{"formula": "antiparallel bilayer of MgCl2 on GaS with its upper layer shifted 1/6 of the cell's long diagonal from AbbA AcB stacking", "case": "labels start at the bottom plane, anions in upper case, common lattice imposed by strain, AbbA BaC falls at 1/3", "xc": "r2SCAN+rVV10", "remark": "not checked against measurements", "ΔE_stack w.r.t. AbbA BaC [meV per unit cell]": 32.30, "interlayer gap Δz between the interfacial atomic planes [angstrom]": 3.513, "change in electrostatic potential from the bottom vacuum to the top vacuum [mV]": 53.5}